Simulation summary

gaseous NbF2Cl, name: chlorodifluoroniobium | B2GP-PLYP-D3(BJ)//ωB97X-D3(BJ) (remark: the singlet is spin-contaminated, so the true gap may differ much) | electronic energy of the singlet state with respect to the triplet state: 0.21 eV
amorphous WO3 with 4.1 OH per nm² (a model of tungsten's native oxide), HfCl4 adsorbed on a full inhibitor layer of (dimethylamino)trimethylsilane (bound by SiMe3(NMe2) + H* → SiC3H9* + C2H7N; 2.7 per nm²), 1.46 nm² cell | r2SCAN+rVV10 (remark: one patch of a glass that a learned potential made) | shortest distance from the molecule's Cl to an inhibitor's H: 2.77 angstrom | Hf height of the precursor above the pristine layer's top heavy atom: 1.2 angstrom | q_Bader of the adsorbed molecule: 0.01 e
In-Ga-Zn oxide (amorphous, 4:1:1 metal atomic ratio), Zn atom (bonded to 4 O; 3.64 Å from the defect) at an O vacancy holding one H (charge +1; as H on metal; the missing O was bonded to 2 In and 2 Ga; nearest metals Ga at 1.8 Å, Ga at 2.0 Å, In at 2.3 Å, In at 2.4 Å and Ga at 3.4 Å) | DFT-r2SCAN (remark: such values missed their lab check; a learned potential made the glass) | C_Q (e²qQ/h) of ⁶⁷Zn: -26.5 MHz | ηQ: 0.87
amorphous InGaZnO4, 11 O atoms (those within 4 Å of the defect) at an O vacancy (charge +2; the missing O was bonded to 2 Ga and 1 Zn; nearest metals Ga at 2.3 Å, Zn at 2.4 Å, Ga at 2.4 Å, Ga at 3.1 Å and In at 3.5 Å) | DFT-r2SCAN (remark: not checked against measurements; a learned potential made the glass; without the cell's charged background, about 0.2 eV higher per unit of positive charge) | average initial-state O 1s core-level binding energy shift relative to the same atoms in the defect-free structure: 0.29 eV
gas-phase dissociation MoO2Cl(NEtMe) → MoO2(NEtMe) + Cl | r2SCAN-D4//ωB97X-D3(BJ) (remark: not checked against measurements) | bond dissociation energy D_0: 4.47 eV
In-Ga-Zn oxide (amorphous, 3:1:2 metal atomic ratio), Ga atom (bonded to 4 O; 3.77 Å from the defect) at interstitial H (charge +1; as a hydroxyl; nearest metals Zn at 2.3 Å, Zn at 2.3 Å, In at 2.6 Å, In at 2.9 Å and In at 3.0 Å) | LAK on r2SCAN geometries (remark: such values missed their lab check; a learned potential made the glass; the sign means little, as η is near 1) | nuclear quadrupole coupling constant C_Q of ⁷¹Ga: 14.1 MHz
layered hexagonal (held flat) AlN with Ca on 12.5% of the cation sites and Zr on 12.5% of the cation sites, stress-free, one quasi-random Al36Ca6Zr6N48 cell | r2SCAN+rVV10 (remark: not checked against measurements) | energy difference from the wurtzite phase, E − E_wurtzite: 168.5 meV per formula unit
In-Ga-Zn oxide (amorphous, 2:1:2 metal atomic ratio), Ga atom (bonded to 4 O; 3.90 Å from the defect) at an O vacancy (charge 0; the missing O was bonded to 1 In, 1 Ga and 2 Zn; nearest metals Zn at 1.5 Å, Ga at 1.7 Å, In at 1.9 Å, Zn at 2.6 Å and Zn at 3.6 Å) | LAK on r2SCAN geometries (remark: such values missed their lab check; a learned potential made the glass) | nuclear quadrupole coupling constant C_Q of ⁷¹Ga: -7.0 MHz